[r²SCAN] InGaZnO4 (amorphous, low density, 5.24 g/cm³), In atom (bonded to 5 O; 3.67 Å from the defect) at interstitial H (charge +1; as a hydroxyl; nearest metals Zn at 2.4 Å, In at 2.5 Å, In at 2.7 Å, In at 2.7 Å and Zn at 3.6 Å) (remark: such values missed their lab check, which had only other elements; a learned potential made the glass): quadrupole coupling constant C_Q of ¹¹⁵In = 307 MHz, quadrupolar asymmetry = 0.60